Computed values

At the r2SCAN level, Fe<sub>5</sub>Si in P-3m1 shows an unscreened intraband plasma energy of 5.26 eV, a minimum Drude plasma frequency over polarization directions of 4.31 eV, a lowest bulk plasmon energy of 18.38 eV, a −ε′/ε″ (633 nm) of 0.38, an α<sub>s</sub> (opaque sample) of 39 % and a daylight transmission at 10 nm thickness of 29 %.
According to r2SCAN, B27 titanium monosilicide has an unscreened intraband plasma energy of 2.52 eV, a lowest bulk plasmon energy of 18.93 eV, an α<sub>s</sub> (opaque sample) of 45 %, a daylight transmission at 10 nm thickness of 27 %, a spectral width of the hyperbolic regime of 0.00 eV and an avg. Im ε<sub>inter</sub> for λ from 800 to 2500 nm of 40.
According to r2SCAN, NbGa<sub>2</sub> in I4<sub>1</sub>/amd has an unscreened intraband plasma energy of 2.54 eV, a minimum Drude plasma frequency over polarization directions of 1.84 eV, a lowest bulk plasmon energy of 17.45 eV, a −ε′/ε″ (633 nm) of 0.02, an α<sub>s</sub> (opaque sample) of 45 % and a daylight transmission at 10 nm thickness of 25 %.
According to r2SCAN, Cu3Ag in P4/nmm has an unscreened intraband plasma energy of 8.80 eV, a minimum Drude plasma frequency over polarization directions of 8.43 eV, a −ε′/ε″ (633 nm) of 1.8, an α<sub>s</sub> (opaque sample) of 17 %, a daylight transmission at 10 nm thickness of 41 % and a spectral width of the hyperbolic regime of 0.00 eV.
According to r2SCAN+rVV10, Zr<sub>3</sub>Te<sub>4</sub> in C2/m has an unscreened intraband plasma energy of 2.15 eV, a minimum Drude plasma frequency over polarization directions of 1.36 eV, a lowest bulk plasmon energy of 17.91 eV, an α<sub>s</sub> (opaque sample) of 58 %, a daylight transmission at 10 nm thickness of 45 % and a spectral width of the hyperbolic regime of 0.00 eV.
According to r2SCAN, Ba<sub>2</sub>AgAuZn in P2<sub>1</sub>/m has an unscreened intraband plasma energy of 2.46 eV, a minimum Drude plasma frequency over polarization directions of 1.91 eV, a lowest bulk plasmon energy of 7.40 eV, a −ε′/ε″ (633 nm) of 0.69, an α<sub>s</sub> (opaque sample) of 39 % and a daylight transmission at 10 nm thickness of 43 %.
According to r2SCAN+rVV10, CoTaTe5 in Cmcm has an unscreened intraband plasma energy of 2.86 eV, a minimum Drude plasma frequency over polarization directions of 1.91 eV, a lowest bulk plasmon energy of 18.50 eV, an α<sub>s</sub> (opaque sample) of 54 %, a daylight transmission at 10 nm thickness of 34 % and a spectral width of the hyperbolic regime of 0.00 eV.
According to r2SCAN, Zr<sub>3</sub>Ru<sub>4</sub>Al in Pmmm has an unscreened intraband plasma energy of 4.35 eV, a minimum Drude plasma frequency over polarization directions of 3.48 eV, a lowest bulk plasmon energy of 14.79 eV, an α<sub>s</sub> (opaque sample) of 48 %, a daylight transmission at 10 nm thickness of 22 % and a spectral width of the hyperbolic regime of 0.00 eV.
At the r2SCAN level, MgIr<sub>3</sub>Al<sub>2</sub> in P4/mmm shows an unscreened intraband plasma energy of 6.27 eV, an α<sub>s</sub> (opaque sample) of 42 %, a daylight transmission at 10 nm thickness of 32 % and an avg. Im ε<sub>inter</sub> for λ from 800 to 2500 nm of 13.
According to r2SCAN, Sc<sub>2</sub>Ag<sub>2</sub>Ga<sub>3</sub> in Cmcm has an unscreened intraband plasma energy of 3.63 eV, a minimum Drude plasma frequency over polarization directions of 2.68 eV, a lowest bulk plasmon energy of 13.13 eV, a −ε′/ε″ (633 nm) of 0.10, an α<sub>s</sub> (opaque sample) of 43 % and a daylight transmission at 10 nm thickness of 29 %.
According to r2SCAN, Mg<sub>2</sub>HfPd<sub>3</sub> in Cmmm has an unscreened intraband plasma energy of 5.36 eV, a minimum Drude plasma frequency over polarization directions of 3.70 eV, a lowest bulk plasmon energy of 11.90 eV, a −ε′/ε″ (633 nm) of 0.46, an α<sub>s</sub> (opaque sample) of 35 % and a daylight transmission at 10 nm thickness of 30 %.
According to r2SCAN, Ca5Al5Sn in P-6m2 has an unscreened intraband plasma energy of 2.57 eV, a lowest bulk plasmon energy of 12.27 eV, an α<sub>s</sub> (opaque sample) of 43 %, a daylight transmission at 10 nm thickness of 21 %, a spectral width of the hyperbolic regime of 0.00 eV and an avg. Im ε<sub>inter</sub> for λ from 800 to 2500 nm of 30.
At the r2SCAN level, Y<sub>2</sub>Pd<sub>4</sub>Ga<sub>3</sub>Ge in P-4m2 shows an unscreened intraband plasma energy of 4.19 eV, a minimum Drude plasma frequency over polarization directions of 2.55 eV, a lowest bulk plasmon energy of 13.39 eV, a −ε′/ε″ (633 nm) of 0.70, an α<sub>s</sub> (opaque sample) of 36 % and a daylight transmission at 10 nm thickness of 36 %.
At the r2SCAN+rVV10 level, La6Sb2Se3S in C2/m shows an unscreened intraband plasma energy of 2.97 eV, a minimum Drude plasma frequency over polarization directions of 2.75 eV, a lowest bulk plasmon energy of 1.51 eV, an above-plasmon transparency window width of 0.00 eV, an α<sub>s</sub> (opaque sample) of 58 % and a daylight transmission at 10 nm thickness of 58 %.
According to r2SCAN, CaCo<sub>4</sub>Sn<sub>2</sub>Ge<sub>4</sub> in I-42m has an unscreened intraband plasma energy of 2.50 eV, a minimum Drude plasma frequency over polarization directions of 1.84 eV, a lowest bulk plasmon energy of 16.92 eV, an α<sub>s</sub> (opaque sample) of 50 %, a daylight transmission at 10 nm thickness of 16 % and a spectral width of the hyperbolic regime of 0.00 eV.
At the r2SCAN+rVV10 level, Ba<sub>4</sub>AsI<sub>2</sub>Cl in P2/m shows an unscreened intraband plasma energy of 3.00 eV, a minimum Drude plasma frequency over polarization directions of 2.77 eV, a lowest bulk plasmon energy of 1.66 eV, an above-plasmon transparency window width of 0.60 eV, an α<sub>s</sub> (opaque sample) of 62 % and a daylight transmission at 10 nm thickness of 83 %.